Calculated properties

Formula & Symmetry & System & Method & Remark & Result \\
\hline
VSnS2Se2 & P2/m, No. 10 & 2D sheet, N = 2 layers & rev-vdW-DF2 & doubtful: the cells may differ in a second way, such as a distortion that only some of them made, so their differences needn't come from the stated change & magnetic moment 0.13 μ_B/atom \\
Co5Si & P4/mmm, No. 123 & - & r2SCAN & - & magnetic moment 1.23 μ_B/atom \\
HfFe6Zn6 & C2/m & neutral Zn vacancy (site 3 of 3), 26-atom cell, from the pure elements & r2SCAN & - & formation enthalpy 1.54 eV \\
BaAg4Sb2 & P42/mnm, No. 136 & (100) surface plane, 12.7 Å thick & HSEsol & - & computed bandgap energy 0.00 eV \\
YSc3Ni4 & R-3m, No. 166 & (10-10) surface plane, 3.8 Å thick & GAM & - & N(E) within ~0.2 eV of EF 0.832 states/eV per atom \\
TaTiNb5V5 & P2/m, No. 10 & - & r2SCAN & - & computed bandgap energy 0.00 eV \\
Ta3V5Mo4Os4 & P-43m & - & r2SCAN & - & computed bandgap energy 0.00 eV \\
ZrPdSn & Pnma & (010) surface, 4.5 Å film & rev-vdW-DF2 & doubtful: it includes the strain energy of another functional's geometry & surface energy 1.19 J m⁻² \\
Sr10Bi4O3 & I4/mmm & neutral Sr vacancy (site 2 of 4), 34-atom cell & r2SCAN & doubtful & N(E) within ~0.4 eV of EF 0.308 states/eV per atom \\
Ag2CuZn3 & Cmmm, No. 65 & (010) surface plane, 12.6 Å thick & HSE12 & - & workfunction 4.58 eV \\
In3Te & Pnma & (001) surface, 9.7 Å film & HSE06 & doubtful: it includes the strain energy of another functional's geometry & surface energy 0.23 J m⁻² \\
Y3Sc3RhPb2 & P-62m, No. 189 & - & PBEsol & - & atomic volume 24.6 Å3/atom \\
Fe4Pt3Pd & P4/mmm, No. 123 & - & PBEsol+DMFT & - & largest lasting magnetic moment of any d shell in the paramagnetic regime 2.578 Bohr magnetons; largest instantaneous d-shell magnetic moment 2.803 Bohr magnetons \\
MgCd3Hg3S7 & P1, No. 1 & Al_Cd defect (site 1 of 3), sublattice concentration 1/6 & r2SCAN+rVV10 & - & substitution energy -0.51 eV \\
Ca2Zn2SiGe & P-6m2 & (11-20) surface, 6.3 Å film & MGGAC & - & N(E) within ~0.2 eV of EF 0.276 states/eV per atom \\
PrRuGe & P4/nmm, No. 129 & - & PBEsol & - & E_f -0.65 eV per atom \\
Ba6PtAs2 & C2/m, No. 12 & - & PBEsol & - & B0 13 GPa \\
Fe3Co4Pt & I4/mmm, No. 139 & Pt_Co× defect, 32-atom supercell & PBEsol & - & N(E) within ~0.4 eV of EF 0.837 states/eV per atom; spin polarisation in the vicinity of the Fermi level -45.35 %; M_tot per cell 59.98 Bohr magnetons; largest local spin magnetic moment μ_spin 2.881 Bohr magnetons \\
Ca2NiCuSn4 & Amm2 & (010) surface, 4.4 Å film & r2SCAN+rVV10 & - & surface energy 0.86 J m⁻² \\
RuB2 & Pmmn & (100) surface, 18.5 Å film & PBEsol & - & surface energy 2.90 J m⁻² \\
CaPS3 & C2/m & - & r2SCAN+D3(BJ) & doubtful & hole effective mass (harmonic mean over directions) 1.363 mₑ \\
strontium nitride hydride & R-3m, No. 166 & - & HSE06 & - & computed lowest direct band-gap energy E_dir 2.719 eV \\
Zr2Ag3 & P4/nmm, No. 129 & (100) surface plane, 5.2 Å thick & r2SCAN+D3(BJ)-ATM & - & surface energy 1.84 J m⁻² \\
AuAgCuIn3 & C2/m, No. 12 & (110) surface plane, 4.7 Å thick & vdW-DF-cx & doubtful & N(E) within ~0.2 eV of EF 0.401 states/eV per atom \\